Calculated properties

Task: estimate the DFT-r2SCAN result for Sn3Ge2CPb2 in R3m, #160.
Answer: formation energy 0.5 eV/atom

Task: estimate the DFT-PBEsol result for Ta4N3 in I4/mmm, #139.
Answer: formation energy -1.1 eV/atom

Q: What does SevenNet-0 (machine-learned potential) give for Rb3ScBr6 in R-3, #148?
A: The formation energy is -1.9 eV/atom.

Task: estimate the r²SCAN+D3(BJ) result for SiN in Pnnm, #58.
Answer: formation energy -1.0 eV/atom

Q: What does PET-OMat-S (machine-learned potential) give for CdTi2Mo in P4/mmm, #123?
A: The formation energy is -0.1 eV/atom.

Q: What does AM05 give for Co2RhAl3 in P4/mmm, #123?
A: The formation energy is -0.8 eV/atom.

Q: What does DFT-r2SCAN give for ordered LiAgSe0.75S0.25 in Cm, #8?
A: The formation energy is -0.8 eV/atom.

Task: estimate the PET-OMAD-S+D3(BJ) (machine-learned potential) result for LiCuInAlTeS3 in P1, #1.
Answer: formation energy -0.8 eV/atom

Q: What does PET-MAD-S 1.6 (machine-learned potential) give for ordered RbAgSe0.5Te0.5 in P-6m2, #187?
A: The formation energy is -0.8 eV/atom.

Q: What does rSCAN give for ordered Ga0.4Al0.6P0.6As0.4 in Imm2, #44 (remark: doubtful: it includes the strain energy of another functional's geometry)?
A: The formation energy is -0.6 eV/atom.

Task: estimate the DFT-HSE06 result for Lu4N2S2Se in C2/m, #12.
Answer: formation energy -2.0 eV/atom

Q: What does DFT-r2SCAN give for In2GaAl3P6 in P3m1, #156?
A: The formation energy is -0.5 eV/atom.